DFT results

compound & system & theory & remark & minimum Ru-Ir distance from the solute [Å] & Bader charge on the Ru solute atom [e] & site volume of the Ru solute from Voronoi tessellation [Å^3] \\
\hline
Ru at the coincidence interface of Ir(111) with Al-terminated α-Al2O3(0001) & most stable site, one solute atom per 0.77 nm², matched at 3:1 surface cells, rotated by 30°, Al2O3 strained by -1.1% and -1.1% & r²SCAN & an idealized interface, with no sites tried inside the Al2O3 & 2.67 & 0.44 & 13.8 \\